Computed values

We ran AM05 on a Ta_Zr center in ZrGe (No. 62) (1/16 substitution) (remark: doubtful: it includes the strain energy of another functional's geometry) and found that its substitution energy is 1.62 eV. We ran PBEsol on the (112̄0) face of ordered Ti₂CGe₀.₅Sn₀.₅ (No. 187) (4.7 Å thick film) and found that its density of states within about 0.2 eV of the Fermi level is 0.582 states/eV per atom. When an atomically thin sheet of HgGaTeI (No. 156) (2-layer-thick film) is calculated with HSEsol (remark: doubtful), the electron affinity is 3.74 eV. We ran PBEsol+D3(BJ) on a sheet of ZnSbI (Cmcm) (2 layers) (remark: doubtful: the result may have an error that comes from the set-up or the analysis) and found that its ionization energy is 4.63 eV. We ran r2SCAN on a Sc_Ga× center in Sc₄AgZnGa₂ (No. 166) (32-atom cell, μi = μi(pure element)) and found that its formation energy is 2.49 eV. We ran PBEsol on LaBiO3 (Pnma) and found that its electron effective mass is 0.93 electron masses. When the (010) face of La₂Mn₂CGe₂ (No. 12) (6.1 Å thick film) is calculated with MACE-MPA-0 (machine-learned potential), the surface energy is 1.26 J/m². When a Ti_Mo center in Chevrel-phase Mo₆BiSe₈ (1/12 substitution) is calculated with PBEsol, the density of states within about 0.4 eV of the Fermi level is 0.451 states/eV per atom.